Simulation summary

Crystal, Symmetry, System, Method, Remark, Result
sapphire (Al₂O₃), -, "H–Zn defect pair (Hᵢ–Zn_Al), in its lowest form at each charge", HSE06, not checked against measurements, "V_rel (q = +2, EF = VBM) 11.1 Å³; relaxation volume (charge state +2, electron reservoir at the CBM) 27.6 Å³"
4H-SiC, -, "H in an interstitial position adjacent to vanadium incorporated on the Si sublattice, in its lowest form at each charge", HSE06, not checked against measurements, "V_rel (q = +1, EF = VBM) 7.1 Å³; relaxation volume (charge state +1, electron reservoir at the CBM) 7.5 Å³; ∂E^f/∂ε_biax, (001) plane, tensile ε > 0, q = +1, EF = VBM -261 meV/%; strain derivative of the defect formation energy for uniaxial stress along [100] (tensile strain positive), charge state +1, EF at the VBM, minimum over defect orientations -108 meV/%; upper limit over orientations of the formation energy vs. tensile strain slope, uniaxial stress along [100], charge +1, Fermi energy at the valence band edge -101 meV/%"
wurtzite AlN, P63mc, "Ti on Al's site next to Zn on Al's site, in its lowest form at each charge", r²SCAN, not checked against measurements, "V_rel (q = -1, EF = VBM) 8.4 Å³; relaxation volume (charge state -1, electron reservoir at the CBM) 1.6 Å³; ∂E^f/∂ε_biax, (001) plane, tensile ε > 0, q = -1, EF = VBM -328 meV/%; strain derivative of the defect formation energy for uniaxial stress along [100] (tensile strain positive), charge state -1, EF at the VBM, minimum over defect orientations -120 meV/%; upper limit over orientations of the formation energy vs. tensile strain slope, uniaxial stress along [100], charge -1, Fermi energy at the valence band edge -112 meV/%"
monoclinic HfO₂, P2₁/c, "S–F defect pair (S_O–F_O), in its lowest form at each charge", HSE06, not checked against measurements, "V_rel (q = -1, EF = VBM) 12.3 Å³; relaxation volume (charge state -1, electron reservoir at the CBM) 12.2 Å³; ∂E^f/∂ε_biax, (001) plane, tensile ε > 0, q = -1, EF = VBM -167 meV/%; strain coefficient of the formation energy for uniaxial stress along [100], tension positive, charge state q = -1, EF = VBM -138 meV/%"